- a-HfO2 (6.7 OH/nm²), reaction HfCl4 → HfCl3* + Cl* at a full inhibitor layer of 1,2,4-triazole (bound by triazole + OH* → C2H2N3* + H2O; 4.2 per nm²), less one molecule per cell,, A = 1.19 nm², P = 10 Pa: transition-state theory on optB88-vdW//r2SCAN+rVV10 (remark: not checked against measurements; an unconfirmed saddle; one patch of a glass that a learned potential made; with estimated vibrations) Arrhenius activation energy of the reaction from the adsorbed state (250 °C) 1.07 eV, log10 of the rate constant of the reaction from the adsorbed state in s⁻¹ (250 °C) 2.5, log10 of the reverse rate constant in s⁻¹ (250 °C) 2.8, log10 of the forward rate per site in s⁻¹, ignoring the reverse reaction (250 °C) 2.3
- bare TiN(100) slab, reaction Ru(tmm)(CO)3 → Ru(tmm)(CO)2* + CO* (Ru(tmm)(CO)3 = tricarbonyl(trimethylenemethane)ruthenium) at a full inhibitor layer of benzoic acid (bound by PhCOOH → C7H5O2* + ½ H2; 5.6 per nm²), A = 1.78 nm², P = 10 Pa: transition-state theory on optB88-vdW//r2SCAN+rVV10 (remark: not checked against measurements; a surface atom is drawn up, over an unknown barrier; from a constrained structure, not a true saddle; the final products' energy is unknown; with estimated vibrations) log10 of the net rate per site in s⁻¹, ignoring competing reactions (150 °C) -79.4, log10 of the net rate per site in s⁻¹, ignoring competing reactions (250 °C) -64.7, log10 of the net rate per site in s⁻¹, ignoring competing reactions (350 °C) -54.7
- clean W(110), tetrakis(dimethylamido)hafnium adsorbed on a full inhibitor layer of hexanethiol (bound by HexSH → C6H13S* + ½ H2; 6.1 per nm²), A = 1.48 nm², P = 10 Pa: transition-state theory on rev-vdW-DF2//r2SCAN+rVV10 (remark: not checked against measurements; with estimated vibrations) log10 of the equilibrium fractional coverage by the intact molecule, ignoring reactions (250 °C) -11.8
- clean Cu(111), reaction Ru(tmm)(CO)3 → Ru(tmm)(CO)2* + CO* (Ru(tmm)(CO)3 = tricarbonyl(trimethylenemethane)ruthenium) at a full inhibitor layer of imidazole (bound by imidazole → C3H3N2* + ½ H2; 6.1 per nm²), A = 1.48 nm², P = 10 Pa: transition-state theory on optB88-vdW//r2SCAN+rVV10 (remark: not checked against measurements; a higher saddle may lie on the way; a product has no bond to the surface, and might desorb; a surface atom is drawn up, over an unknown barrier; from a constrained structure, not a true saddle; with estimated vibrations) log10 of the reverse rate constant in s⁻¹ (250 °C) 3.2
- a-SiO2 (4.1 OH/nm²), trihydrido(trimethylamine)aluminium adsorbed, A = 1.45 nm², P = 10 Pa: transition-state theory on optB88-vdW//r2SCAN+rVV10 (remark: not checked against measurements; one patch of a glass that a learned potential made; the slab has a lower form) log10 of the equilibrium fractional coverage by the intact molecule, ignoring reactions (250 °C) -0.6
- (2×1)-O/Mo(110) with 1/2 ML of O at 3-fold sites, reaction Hf(NMe2)4 → HfC6H18N3* + C2H6N* (Hf(NMe2)4 = tetrakis(dimethylamido)hafnium) at a full inhibitor layer of aniline (bound by aniline → C6H6N* + ½ H2; 3.9 per nm²), less one molecule per cell,, in-plane cell area 1.82 nm²: optB88-vdW//r2SCAN+rVV10 (remark: not checked against measurements; the inhibitors move aside, over an unknown barrier) reaction energy (from the separated reactants to the adsorbed products) -0.10 eV
- clean Co(0001), reaction Ru(tmm)(CO)3 → Ru(tmm)(CO)2* + CO* (Ru(tmm)(CO)3 = tricarbonyl(trimethylenemethane)ruthenium) at a full inhibitor layer of butylphosphonic acid (bound by BuPO3H2 → PC4H10O3* + ½ H2; 5.4 per nm²), in-plane cell area 1.47 nm²: rev-vdW-DF2//r2SCAN+rVV10 (remark: not checked against measurements; a surface atom is drawn up, over an unknown barrier; from a constrained structure, not a true saddle) transition-state energy (relative to the separated reactants) 4.35 eV, activation barrier (from the adsorbed state) 4.63 eV, shift of the transition-state energy by the inhibitor (inhibited less uninhibited surface, each at its best site) 6.75 eV
- clean Ru(0001), reaction Si(OH)(OtBu)3 → Si(OH)(OtBu)2* + OtBu* (Si(OH)(OtBu)3 = tris(tert-butoxy)(hydroxy)silane) at a full inhibitor layer of butanethiol (bound by BuSH → C4H9S* + ½ H2; 5.7 per nm²), less one molecule per cell,, A = 1.57 nm², P = 10 Pa: transition-state theory on rev-vdW-DF2//r2SCAN+rVV10 (remark: not checked against measurements; from a constrained structure, not a true saddle; the final products' energy is unknown; with estimated vibrations) log10 of the net rate per site in s⁻¹, ignoring competing reactions (150 °C) -84.8, log10 of the net rate per site in s⁻¹, ignoring competing reactions (250 °C) -69.4, log10 of the net rate per site in s⁻¹, ignoring competing reactions (350 °C) -58.9